First-principles data

In2IrO6 (Pnnm) by HISS+SOC → theoretical band gap 0.00 eV
bcc V(0001), 10.6 Å film by HISS → theoretical band gap 0.00 eV; vs experimental value: bulk V (Im-3m): band gap 0 eV (a metal, no gap)
LiRbGeF6(11-20) (P312), 10.4 Å film by HISS+SOC → theoretical band gap 6.63 eV
WMo2Ru3 (P-6m2), (11-20) surface, 8.2 Å film by HSE06 → theoretical band gap 0.00 eV
La3Al2Ge4 (C2/m) by EV93 → theoretical band gap 0.00 eV
BiLaO2Se (P21/m) by HSEsol+SOC → theoretical band gap 2.63 eV
AlTi8Sb2(100) (C2/m), 13.3 Å film by HSE06 → theoretical band gap 0.00 eV
MgGeP2 (Fdd2) by GW (G0W0 from r2SCAN) → theoretical band gap 2.21 eV; vs experimental value: MgGeP2 (sphalerite, F-43m): band gap 2.0 eV
Pt2RuSc3(110) (P4/mmm), 4.6 Å film by HSE06 → theoretical band gap 0.00 eV
PtLaAs(110) (I41md), 5.9 Å film by TM → theoretical band gap 0.31 eV
AlB2SbAs2 (Cm) by HSE12s (remark: doubtful: it relaxed to a cell whose proportions differ from the given one's by over 8%) → theoretical band gap 0.00 eV
HgCd3SeTe3(010) (Cm), 11.3 Å film by HSE06 → theoretical band gap 1.65 eV